According to r2SCAN+rVV10, the reaction O-H* + SiH2(NEt2)2 → O-SiH2(NEt2)* + HNEt2 (first ligand exchange) on Si(100)-(2×1), OH + H on every dimer, non-alternating (all OH on the same side of the dimer row) (1.18 nm² slab cell) (remark: crowded by its periodic images) has a ΔZPE‡ (transition state minus adsorbed state) of 0.03 eV and a zero-point correction to E_TS, with the separated reactants as the zero of energy of 0.06 eV. According to r2SCAN+rVV10, the reaction C (adatom) + Si (top layer) → C (top layer) + Si (adatom) (an adatom's exchange into the top layer) on clean, fully strained Si0.5Ge0.5(001)-2×1, lattice-matched in plane to Si (strain −2.0%) (2.36 nm² slab cell) (remark: not checked against measurements; one random arrangement of the alloy) has a reaction energy of -0.23 eV. According to transition-state theory on optB88-vdW//r2SCAN+rVV10, butyltrihydroxysilane adsorbed on TiN (100), bare (lateral cell area: 1.16 nm²) (remark: not checked against measurements) has an E_a(molecular desorption, 250 °C) in the Arrhenius rate law of 1.81 eV, a 150 °C rate constant for desorption as the intact molecule, as log10(k/s⁻¹) of -0.1, a 250 °C rate constant for desorption as the intact molecule, as log10(k/s⁻¹) of 4.1, a 350 °C rate constant for desorption as the intact molecule, as log10(k/s⁻¹) of 6.9 and a 450 °C rate constant for desorption as the intact molecule, as log10(k/s⁻¹) of 8.8. According to ωB97M-V/SMD//B3LYP-D4, aqueous Ga-N scission with HCl as the etching species (Ga(OH)2(H2O)-NHGa(OH)2(H2O) cluster for GaN) (3 additional explicit water molecules, 1 M preassociated etchant, incoming ligand binds to the metal first) (remark: this method missed its lab check; the change with temperature is unreliable; the metal has fewer neighbors than in many solids, so may react far more easily than its film; the metal may hold too few waters; ωB97M-V's barriers on metals are below measured ones; forms with a further bridge, which can be much lower, were left out) has an effective activation Gibbs energy at 80 °C (maximum rise above the lowest preceding minimum, reactants included) of 54.6 kJ mol⁻¹ and a log₁₀(k_TST/s⁻¹) per bond (80 °C, [preassociated etchant] = 1 M) of 4.8. According to ωB97X-D3(BJ), the reactant-complex minimum on the gas-phase potential energy surface for the protolysis Zn(C2H5)2 + HN(CH3)2 → Zn(N(CH3)2)(C2H5) + C2H6 (spin singlet) has a ΔS(298 K, 1 bar) relative to separated reactants of -163.6 J/(mol K) and a sum of Hirshfeld charges on the atoms of the first reactant of -0.18 e. According to optB88-vdW//rev-vdW-DF2, the reaction Cu(acac)2* → Cu(CH3C(O)CHC(CH2)O)(acac)* + H* on Al-terminated θ-CuAl2(001) (acac: acetylacetonate) (remark: the same calculation in rev-vdW-DF2 missed its lab check; a bond is so stretched that an adsorbate may be little more than its pieces; it probably has a faster way to split) has an activation energy (E_a) relative to the adsorbed reactant state of 0.92 eV. At the RPBE level, vacancy-trapped nitrogen in Ni in #225 (FM state, N 5-fold coordinated to Ni, vacancy formation energy included, N chemical potential from N2(g)) (remark: not checked against measurements) shows a heat of solution without zero-point correction of 2.08 eV and a ZPE-corrected solution energy of 2.11 eV. According to optB88-vdW//rev-vdW-DF2, SiH3N(CH3)2 adspecies on the Si termination of tetragonal WSi2(112) (remark: the same calculation in rev-vdW-DF2 missed its lab check) has a binding energy to the surface (negative if bound) of -1.33 eV and a formation energy referenced to gas-phase CH4, NH3, SiH4 and H2 of 0.24 eV.